Calculated properties

ZnMg3SeTe2S [Pm] / PBEsol / direction-averaged hole mass mh (harmonic mean): 0.585 m_0 / isotropic shear modulus μ (Hill approximation): 15.96 GPa / polycrystalline Young's modulus (Hill): 42.91 GPa / frequency of the highest optical mode at Γ in the computed cell: 321.2 1/cm / mixing energy relative to ZnMg₃SeTe₃ and ZnMg₃SeS₃ in the Pmm2 structure: 18.98 meV/atom / Poisson's ratio (Voigt–Reuss–Hill average): 0.344